{"compound": "cobalt distannide", "space_group": "#140", "system": "uniaxial [110] strain of -3%", "method": "PBEsol", "density of states within about 0.2 eV of the Fermi level [states/eV per atom]": 0.503, "energy relative to the unstrained cell [meV/atom]": 10.15, "uniaxial stress, positive in tension [GPa]": -5.977}
{"compound": "SnPtZn", "space_group": "#216", "system": "at the lattice parameters of MgPtSn", "method": "r2SCAN+SOC", "density of states within about 0.2 eV of the Fermi level [states/eV per atom]": 0.396, "mean Fermi velocity [10⁵ m/s]": 10.34}
{"compound": "SnBaN", "space_group": "#131", "method": "MS-B86bl", "density of states within about 0.2 eV of the Fermi level [states/eV per atom]": 0.544}
{"compound": "PbTi2", "space_group": "#63", "method": "r2SCAN", "density of states within about 0.2 eV of the Fermi level [states/eV per atom]": 1.149}
{"compound": "Pt3Ta2", "space_group": "#139", "method": "vdW-DF3-opt2", "density of states within about 0.2 eV of the Fermi level [states/eV per atom]": 0.570}
{"compound": "Nb3VC2N2", "space_group": "#123", "method": "r2SCAN+SOC", "density of states within about 0.2 eV of the Fermi level [states/eV per atom]": 0.510}
{"compound": "half-Heusler CoMnTe", "system": "uniaxial [111] strain of +3%", "method": "TPSS", "density of states within about 0.2 eV of the Fermi level [states/eV per atom]": 0.447, "mean Fermi velocity [10⁵ m/s]": 4.351, "spin polarisation near the Fermi level [%]": 99.56, "largest spin moment on one atom [μB]": 3.608}
{"compound": "Ni2PtRu3", "space_group": "#156", "method": "AM05", "density of states within about 0.2 eV of the Fermi level [states/eV per atom]": 1.298, "spin polarisation near the Fermi level [%]": -38.58, "largest spin moment on one atom [μB]": 0.600}